Within DFT-r2SCAN, the ErCo2B2(105) surface in I4/mmm, tetragonal (non-spin-polarized) is found to have a surface energy per unit area of 2.4 J/m2.

the Y3Ni2RuAl3(11-21) surface in P-62m, hexagonal (non-spin-polarized) was studied in DFT-r2SCAN, where its surface energy per unit area equals 1.4 J/m2.

Within DFT-r2SCAN, the Ta3W2SiB2(213) surface in I4cm, tetragonal is found to have a surface energy per unit area of 3.1 J/m2.

the Sc6Al2O(331) surface in Fm-3m, cubic was studied in DFT-r2SCAN, where its surface energy per unit area equals 1.4 J/m2.

Within DFT-r2SCAN, the CoNi(101) surface in Pmma, orthorhombic is found to have a surface energy per unit area of 2.5 J/m2.

Within DFT-r2SCAN, the Tl2Ge2O7(102) surface in P41212, tetragonal is found to have a surface energy per unit area of 0.9 J/m2.

Within DFT-r2SCAN, the BeZnGa4SnGeP8(120) surface in Pmn21, orthorhombic is found to have a surface energy per unit area of 0.7 J/m2.

Within DFT-r2SCAN, the Zr3ReOsSi2(112) surface in I41md, tetragonal is found to have a surface energy per unit area of 1.6 J/m2.

The (11-20) surface of YNiAl in P-62m (no spin) was studied in DFT-r2SCAN, where its surface energy per unit area equals 1.5 J/m2.

Within DFT-r2SCAN, the ZrNi2RuBe2(010) surface in Cmmm, orthorhombic (non-spin-polarized) is found to have a surface energy per unit area of 2.5 J/m2.

the Mg3Zn2In5N5S5(110) surface in Pmc21, orthorhombic was studied in DFT-r2SCAN, where its surface energy per unit area equals 0.9 J/m2.

the ordered CaSn0.75Ge0.25(110) surface in Pmm2, orthorhombic was studied in DFT-r2SCAN, where its surface energy per unit area equals 0.6 J/m2.

Within DFT-r2SCAN, the ZrNi2Be3(111) surface in Cmmm, orthorhombic (non-spin-polarized) is found to have a surface energy per unit area of 2.5 J/m2.

Within DFT-r2SCAN, the Mn2Ga5(310) surface in P4/mbm, tetragonal is found to have a surface energy per unit area of 1.0 J/m2.

Within DFT-r2SCAN, the (10-12) surface of ZrTaB4 in P6/mmm is found to have a surface energy per unit area of 2.3 J/m2.

Within DFT-r2SCAN, the (103) surface of Hf7ZrO16 in I-4m2 is found to have a surface energy per unit area of 1.6 J/m2.